Calculated properties

In-Ga-O in the amorphous phase (In:Ga at. ratio 1:2), In atom (neighbours O at 2.12, 2.14, 2.15, 2.15 and 2.18 Å; nearest metal Ga at 2.99 Å; 4.32 Å from the defect) at an O vacancy holding one H (charge 0; as H on metal; the missing O was bonded to 1 In and 2 Ga; nearest metals Ga at 1.8 Å, In at 2.2 Å, Ga at 2.3 Å, Ga at 3.3 Å and Ga at 3.7 Å) by HSE06 on r2SCAN geometries (remark: a learned potential made the glass; this form is never the stable one in HSE06) => atomic s spin population ρs in the PAW sphere 0.006 electrons, p-orbital spin population in the atom's PAW sphere 0.003 electrons, d spin density integrated over the atom's PAW sphere 0.001 electrons
amorphous Ga-Zn oxide (Ga:Zn = 1:2), Ga atom (neighbours O at 1.86, 1.88, 1.89, 2.01 and 2.04 Å; nearest metal Ga at 2.84 Å; 4.55 Å from the defect) at an O vacancy (charge +1; the missing O was bonded to 1 Ga and 2 Zn; nearest metals Ga at 1.6 Å, Zn at 1.9 Å, Zn at 2.1 Å, Ga at 2.9 Å and Zn at 3.4 Å) by DFT (r2SCAN) (remark: a learned potential made the glass; this form is never the stable one in HSE06) => atomic s spin population ρs in the PAW sphere 0.004 electrons, p-orbital spin population in the atom's PAW sphere 0.005 electrons, d spin density integrated over the atom's PAW sphere 0.001 electrons
low-density amorphous structure of InGaZnO4 at 5.53 grams per cubic centimetre, H atom (neighbours Zn at 1.75 Å (which has 3 O), Zn at 1.77 Å (3 O); nearest O at 2.56 and 2.71 Å) at an O vacancy with one H 2.1 Å away (charge 0; as H on metal; the missing O was bonded to 2 In and 1 Zn; the metals nearest to the vacant site are In at 2.1 Å, In at 2.1 Å, Zn at 2.4 Å, Zn at 3.6 Å and Zn at 3.6 Å) by HSE06 on r2SCAN geometries (remark: a learned potential made the glass; the structure isn't a minimum in HSE06; it may ionize in a larger cell; this form is never the stable one in HSE06) => atomic s spin population ρs in the PAW sphere 0.015 electrons
amorphous In-Ga-Zn oxide (In:Ga:Zn = 10:1:1), O atom (neighbours Zn at 1.92 Å (which has 4 O), Ga at 1.94 Å (4 O), In at 2.24 Å (4 O), In at 2.28 Å (5 O); 3.47 Å from the defect) at an O vacancy holding one H (charge 0; as H on metal; the missing O was bonded to 2 In and 1 Ga; nearest metals In at 2.1 Å, Ga at 2.2 Å, In at 2.4 Å, Zn at 3.8 Å and In at 3.9 Å) by DFT (r2SCAN) (remark: a learned potential made the glass; it may ionize in a larger cell; this form is never the stable one in HSE06) => atomic s spin population ρs in the PAW sphere 0.008 electrons, p-orbital spin population in the atom's PAW sphere 0.063 electrons
amorphous phase of In-Ga-Zn-O with 2:3:1 cation stoichiometry, In atom (neighbours O at 2.06, 2.17, 2.25 and 2.25 Å; nearest metal Zn at 2.94 Å; 3.85 Å from the defect) with the most spin in its sphere at an O vacancy with one H 6.0 Å away (charge 0; as H on metal; the missing O was bonded to 1 In and 2 Ga; the metals nearest to the vacant site are In at 2.0 Å, Zn at 2.2 Å, Ga at 2.5 Å, Ga at 3.0 Å and In at 3.1 Å) by LAK on r2SCAN geometries (remark: a learned potential made the glass; this form is never the stable one in HSE06) => atomic s spin population ρs in the PAW sphere 0.145 electrons, p-orbital spin population in the atom's PAW sphere 0.092 electrons, d spin density integrated over the atom's PAW sphere 0.006 electrons
Ga-Zn-O in the amorphous phase (Ga:Zn at. ratio 1:1), Zn atom (neighbours O at 1.93, 1.99 and 2.06 Å; nearest metal Ga at 2.86 Å; 2.28 Å from the defect) with the most spin in its sphere at an O vacancy holding one H (charge 0; as H on metal; the missing O was bonded to 2 Ga and 1 Zn; nearest metals Ga at 1.7 Å, Ga at 1.9 Å, Zn at 2.3 Å, Zn at 3.0 Å and Zn at 3.3 Å) by LAK on r2SCAN geometries (remark: a learned potential made the glass; it may ionize in a larger cell; this form is never the stable one in HSE06) => atomic s spin population ρs in the PAW sphere 0.079 electrons, p-orbital spin population in the atom's PAW sphere 0.056 electrons, d spin density integrated over the atom's PAW sphere 0.003 electrons
amorphous phase of In-Ga-Zn-O with 1:4:1 cation stoichiometry, Ga atom (neighbours O at 1.86, 1.88, 1.90, 2.05 and 2.10 Å; nearest metal Zn at 3.08 Å; 4.56 Å from the defect) at an O vacancy with one H 3.7 Å away (charge 0; as H on metal; the missing O was bonded to 3 Ga; the metals nearest to the vacant site are Ga at 1.5 Å, Zn at 2.1 Å, Ga at 2.6 Å, Ga at 3.1 Å and In at 4.0 Å) by HSE06 on r2SCAN geometries (remark: a learned potential made the glass; this form is never the stable one in HSE06) => atomic s spin population ρs in the PAW sphere 0.001 electrons, p-orbital spin population in the atom's PAW sphere 0.001 electrons, d spin density integrated over the atom's PAW sphere 0.000 electrons
Ga-Zn-O in the amorphous phase (Ga:Zn at. ratio 2:1), O atom (neighbours Ga at 1.87 Å (which has 4 O), Ga at 1.91 Å (4 O), Zn at 1.94 Å (4 O); 2.72 Å from the defect) at an O vacancy holding one H (charge 0; as H on metal; the missing O was bonded to 2 Ga and 1 Zn; nearest metals Ga at 1.6 Å, Zn at 1.8 Å, Ga at 3.0 Å, Zn at 3.3 Å and Ga at 3.4 Å) by HSE06 on r2SCAN geometries (remark: a learned potential made the glass; this form is never the stable one in HSE06) => atomic s spin population ρs in the PAW sphere 0.013 electrons, p-orbital spin population in the atom's PAW sphere 0.068 electrons
In-Ga-O in the amorphous phase (In:Ga at. ratio 1:5), O atom (neighbours Ga at 1.87 Å (which has 3 O), In at 2.13 Å (5 O), Ga at 2.15 Å (5 O), In at 2.23 Å (5 O); 3.27 Å from the defect) at an O vacancy holding one H (charge 0; as H on metal; the missing O was bonded to 1 In and 2 Ga; nearest metals Ga at 1.7 Å, In at 1.9 Å, Ga at 2.3 Å, Ga at 3.3 Å and In at 3.4 Å) by LAK on r2SCAN geometries (remark: a learned potential made the glass; this form is never the stable one in HSE06) => atomic s spin population ρs in the PAW sphere 0.008 electrons, p-orbital spin population in the atom's PAW sphere 0.065 electrons
Ga-Zn-O in the amorphous phase (Ga:Zn at. ratio 1:5), Zn atom (neighbours O at 1.92, 1.92 and 1.94 Å; H at 1.80 Å; nearest metal Ga at 2.80 Å; 1.8 Å from the defect) at an O vacancy holding one H (charge 0; as H on metal; the missing O was bonded to 1 Ga and 2 Zn; nearest metals Ga at 1.6 Å, Zn at 1.9 Å, Zn at 1.9 Å, Zn at 2.9 Å and Ga at 3.2 Å) by HSE06 on r2SCAN geometries (remark: a learned potential made the glass; it may ionize in a larger cell; this form is never the stable one in HSE06) => atomic s spin population ρs in the PAW sphere 0.011 electrons, p-orbital spin population in the atom's PAW sphere 0.020 electrons, d spin density integrated over the atom's PAW sphere 0.008 electrons
amorphous phase of In-Ga-Zn-O with 1:2:1 cation stoichiometry, Zn atom (neighbours O at 2.05, 2.05, 2.06 and 2.37 Å; H at 1.68 Å; nearest metal Ga at 2.92 Å; 1.68 Å from the defect) at an O vacancy holding one H (charge 0; as H on metal; the missing O was bonded to 1 In, 1 Ga and 1 Zn; nearest metals Ga at 1.8 Å, Zn at 2.2 Å, In at 2.5 Å, Zn at 3.2 Å and Ga at 3.2 Å) by HSE06 on r2SCAN geometries (remark: a learned potential made the glass; this form is never the stable one in HSE06) => atomic s spin population ρs in the PAW sphere 0.009 electrons, p-orbital spin population in the atom's PAW sphere 0.007 electrons, d spin density integrated over the atom's PAW sphere 0.001 electrons
In-Zn-O in the amorphous phase (In:Zn at. ratio 1:3), Zn atom (neighbours O at 1.97, 2.02, 2.03 and 2.03 Å; nearest metal Zn at 2.69 Å; 2.05 Å from the defect) at an O vacancy holding one H (charge 0; as H on metal; the missing O was bonded to 4 Zn; nearest metals Zn at 1.9 Å, Zn at 2.1 Å, Zn at 2.1 Å, Zn at 2.7 Å and Zn at 3.3 Å) by DFT (r2SCAN) (remark: a learned potential made the glass; the structure isn't a minimum in HSE06; it may ionize in a larger cell; this form is never the stable one in HSE06) => atomic s spin population ρs in the PAW sphere 0.004 electrons, p-orbital spin population in the atom's PAW sphere 0.002 electrons, d spin density integrated over the atom's PAW sphere 0.001 electrons
amorphous In-Ga-Zn oxide (In:Ga:Zn = 3:2:1), O atom (neighbours Ga at 1.85 Å (which has 3 O), Zn at 1.93 Å (4 O), In at 2.11 Å (5 O); 3.3 Å from the defect) at an O vacancy holding one H (charge 0; as H on metal; the missing O was bonded to 2 In, 1 Ga and 1 Zn; nearest metals Zn at 1.9 Å, Ga at 2.0 Å, In at 2.5 Å, In at 3.0 Å and In at 3.6 Å) by LAK on r2SCAN geometries (remark: a learned potential made the glass; it may ionize in a larger cell; this form is never the stable one in HSE06) => atomic s spin population ρs in the PAW sphere 0.012 electrons, p-orbital spin population in the atom's PAW sphere 0.053 electrons
Ga2O3 in the amorphous state, Ga atom (neighbours O at 1.85, 1.89, 1.90, 1.91 and 2.12 Å; nearest metal Ga at 2.85 Å; 4.37 Å from the defect) at an O vacancy holding one H (charge 0; as H on metal; the missing O was bonded to 3 Ga; nearest metals Ga at 1.5 Å, Ga at 1.7 Å, Ga at 2.7 Å, Ga at 2.8 Å and Ga at 3.4 Å) by LAK on r2SCAN geometries (remark: a learned potential made the glass; this form is never the stable one in HSE06) => atomic s spin population ρs in the PAW sphere 0.003 electrons, p-orbital spin population in the atom's PAW sphere 0.004 electrons, d spin density integrated over the atom's PAW sphere 0.001 electrons
In-Zn-O in the amorphous phase (In:Zn at. ratio 1:2), O atom (neighbours Zn at 1.97 Å (which has 4 O), Zn at 2.04 Å (4 O), Zn at 2.04 Å (4 O), In at 2.26 Å (5 O); 2.97 Å from the defect) at an O vacancy with one H 2.4 Å away (charge 0; as H on metal; the missing O was bonded to 2 In and 1 Zn; the metals nearest to the vacant site are In at 1.8 Å, Zn at 1.8 Å, In at 2.4 Å, In at 3.1 Å and Zn at 3.7 Å) by HSE06 on r2SCAN geometries (remark: a learned potential made the glass; this form is never the stable one in HSE06) => atomic s spin population ρs in the PAW sphere 0.006 electrons, p-orbital spin population in the atom's PAW sphere 0.078 electrons
amorphous phase of In-Ga-Zn-O with 5:1:3 cation stoichiometry, In atom (neighbours O at 2.15, 2.16, 2.16, 2.19 and 2.21 Å; nearest metal In at 3.25 Å; 4.23 Å from the defect) at an O vacancy holding one H (charge 0; as H on metal; the missing O was bonded to 2 In and 2 Zn; nearest metals Zn at 2.0 Å, In at 2.1 Å, In at 2.1 Å, Zn at 3.2 Å and Zn at 3.5 Å) by DFT (r2SCAN) (remark: a learned potential made the glass; it may ionize in a larger cell; this form is never the stable one in HSE06) => atomic s spin population ρs in the PAW sphere 0.002 electrons, p-orbital spin population in the atom's PAW sphere 0.000 electrons, d spin density integrated over the atom's PAW sphere 0.000 electrons
amorphous phase of In-Ga-Zn-O with 1:3:6 cation stoichiometry, H atom (neighbours Zn at 1.78 Å (which has 3 O), In at 1.86 Å (4 O); nearest O at 2.70 and 2.70 Å) at an O vacancy holding one H (charge 0; as H on metal; the missing O was bonded to 1 In, 1 Ga and 1 Zn; nearest metals Ga at 2.1 Å, Zn at 2.2 Å, In at 2.2 Å, Zn at 3.3 Å and Zn at 3.5 Å) by HSE06 on r2SCAN geometries (remark: a learned potential made the glass; it may ionize in a larger cell; this form is never the stable one in HSE06) => atomic s spin population ρs in the PAW sphere 0.006 electrons
In-Zn-O in the amorphous phase (In:Zn at. ratio 5:1), H atom (neighbours Zn at 1.75 Å (which has 3 O), In at 2.20 Å (4 O); nearest O at 2.38 and 2.74 Å) at interstitial H (charge 0; as H on metal; nearest metals Zn at 1.8 Å, In at 2.2 Å, In at 2.8 Å, In at 3.0 Å and Zn at 3.1 Å) by DFT (r2SCAN) (remark: a learned potential made the glass; the structure isn't a minimum in HSE06; this form is never the stable one in HSE06) => atomic s spin population ρs in the PAW sphere 0.190 electrons
amorphous phase of In-Ga-Zn-O with 1:1:2 cation stoichiometry, Zn atom (neighbours O at 1.90, 1.92 and 2.05 Å; nearest metal Zn at 2.88 Å; 2.09 Å from the defect) at an O vacancy with one H 4.0 Å away (charge 0; as H on metal; the missing O was bonded to 2 In and 2 Zn; the metals nearest to the vacant site are Ga at 1.8 Å, In at 2.0 Å, Zn at 2.1 Å, Zn at 2.8 Å and Zn at 3.3 Å) by HSE06 on r2SCAN geometries (remark: a learned potential made the glass; this form is never the stable one in HSE06) => atomic s spin population ρs in the PAW sphere 0.008 electrons, p-orbital spin population in the atom's PAW sphere 0.022 electrons, d spin density integrated over the atom's PAW sphere 0.015 electrons
amorphous phase of In-Ga-Zn-O with 5:1:6 cation stoichiometry, Zn atom (neighbours O at 1.86, 1.88 and 1.94 Å; nearest metal In at 2.97 Å; 4.1 Å from the defect) at an O vacancy holding one H (charge 0; as H on metal; the missing O was bonded to 1 In, 1 Ga and 1 Zn; nearest metals Ga at 2.0 Å, In at 2.1 Å, Zn at 2.5 Å, Zn at 3.3 Å and Zn at 3.7 Å) by DFT (r2SCAN) (remark: a learned potential made the glass; it may ionize in a larger cell; this form is never the stable one in HSE06) => atomic s spin population ρs in the PAW sphere 0.003 electrons, p-orbital spin population in the atom's PAW sphere 0.015 electrons, d spin density integrated over the atom's PAW sphere 0.017 electrons
amorphous phase of In-Ga-Zn-O with 1:3:2 cation stoichiometry, O atom (neighbours Zn at 1.86 Å (which has 2 O), Ga at 1.87 Å (5 O), Zn at 1.97 Å (4 O); 1.79 Å from the defect) at an O vacancy with one H 3.9 Å away (charge 0; as H on metal; the missing O was bonded to 2 Ga and 1 Zn; the metals nearest to the vacant site are Zn at 1.4 Å, Ga at 1.9 Å, Ga at 2.3 Å, Zn at 3.1 Å and Zn at 3.7 Å) by HSE06 on r2SCAN geometries (remark: a learned potential made the glass; this form is never the stable one in HSE06) => atomic s spin population ρs in the PAW sphere 0.004 electrons, p-orbital spin population in the atom's PAW sphere 0.066 electrons
In-Ga-O in the amorphous phase (In:Ga at. ratio 2:1), O atom (neighbours In at 2.14 Å (which has 3 O), In at 2.18 Å (5 O), In at 2.19 Å (6 O), In at 2.39 Å (6 O); 2.81 Å from the defect) at an O vacancy holding one H (charge 0; as H on metal; the missing O was bonded to 2 In and 2 Ga; nearest metals Ga at 1.9 Å, Ga at 2.1 Å, In at 2.2 Å, In at 2.6 Å and Ga at 3.4 Å) by LAK on r2SCAN geometries (remark: a learned potential made the glass; the structure isn't a minimum in HSE06; it may ionize in a larger cell; this form is never the stable one in HSE06) => atomic s spin population ρs in the PAW sphere 0.010 electrons, p-orbital spin population in the atom's PAW sphere 0.080 electrons
amorphous In-Ga-Zn oxide (In:Ga:Zn = 1:1:4), O atom (neighbours Zn at 1.91 Å (which has 4 O), Zn at 1.96 Å (4 O), In at 2.03 Å (2 O); 3.4 Å from the defect) at an O vacancy holding one H (charge 0; as H on metal; the missing O was bonded to 1 In and 2 Zn; nearest metals Zn at 1.8 Å, Zn at 1.9 Å, In at 2.5 Å, Zn at 2.8 Å and In at 3.0 Å) by HSE06 on r2SCAN geometries (remark: a learned potential made the glass; this form is never the stable one in HSE06) => atomic s spin population ρs in the PAW sphere 0.005 electrons, p-orbital spin population in the atom's PAW sphere 0.099 electrons
In-Ga-O in the amorphous phase (In:Ga at. ratio 1:1), In atom (neighbours O at 2.09, 2.10, 2.14, 2.21 and 2.30 Å; nearest metal Ga at 3.13 Å; 2.06 Å from the defect) at an O vacancy (charge +1; the missing O was bonded to 1 In and 2 Ga; nearest metals Ga at 1.6 Å, In at 2.1 Å, Ga at 2.8 Å, In at 3.4 Å and Ga at 3.5 Å) by HSE06 on r2SCAN geometries (remark: a learned potential made the glass) => atomic s spin population ρs in the PAW sphere 0.034 electrons, p-orbital spin population in the atom's PAW sphere 0.031 electrons, d spin density integrated over the atom's PAW sphere 0.013 electrons
amorphous phase of In-Ga-Zn-O with 2:1:3 cation stoichiometry, Zn atom (neighbours O at 1.89, 1.93, 2.10 and 2.12 Å; nearest metal Zn at 2.89 Å; 2.23 Å from the defect) at an O vacancy holding one H (charge 0; as H on metal; the missing O was bonded to 1 In and 2 Zn; nearest metals Zn at 1.9 Å, In at 2.2 Å, Zn at 2.2 Å, In at 2.8 Å and Zn at 3.1 Å) by DFT (r2SCAN) (remark: a learned potential made the glass; it may ionize in a larger cell; this form is never the stable one in HSE06) => atomic s spin population ρs in the PAW sphere 0.004 electrons, p-orbital spin population in the atom's PAW sphere 0.017 electrons, d spin density integrated over the atom's PAW sphere 0.020 electrons
amorphous phase of In-Ga-Zn-O with 3:1:1 cation stoichiometry, In atom (neighbours O at 2.02, 2.03, 2.12, 2.15 and 2.44 Å; nearest metal In at 3.17 Å; 4.7 Å from the defect) at an O vacancy holding one H (charge 0; as H on metal; the missing O was bonded to 2 In and 2 Zn; nearest metals Zn at 1.8 Å, In at 2.1 Å, Zn at 2.5 Å, In at 2.5 Å and Zn at 3.7 Å) by LAK on r2SCAN geometries (remark: a learned potential made the glass; it may ionize in a larger cell; this form is never the stable one in HSE06) => atomic s spin population ρs in the PAW sphere 0.003 electrons, p-orbital spin population in the atom's PAW sphere 0.003 electrons, d spin density integrated over the atom's PAW sphere 0.001 electrons